Simulation summary

DFT (PBEsol) gives LaPbO2Br [I4mm] (+2% biaxial strain in the (001) plane) a static relative permittivity of 22.1.